Computed values

formula; system; functional; remark; copper vacancy migration barrier in the [-101] direction [eV]; copper vacancy migration barrier in the [1-21] direction [eV]
Cu self-diffusion along the coincidence interface of Cu(111) with O-terminated α-Al2O3(0001); matched at 13:4 surface cells, rotated by 13.9°, Al2O3 strained by -4.2% and -4.2%; DFT (PBEsol); "the same calculation in r2SCAN missed its lab check; an idealized interface; may depend on the cell's width; not relaxed in its magnetic state"; 0.64; 0.64